Simulation summary

Calculations on Mo diffusion along the (10-11)[1-210] symmetric tilt grain boundary in hcp Ru with DFT (r2SCAN) (remark: this method missed its lab check) yield an activation energy Q for diffusion parallel to [1-210], incl. any defect formation of 3.89 eV, an activation energy Q for diffusion parallel to [10-1-2], incl. any defect formation of 4.56 eV, a minimum activation energy over directions, referenced to bulk diffusion of -1.37 eV and an E_a,gb(min) − E_a,bulk + ΔE_seg of -1.59 eV.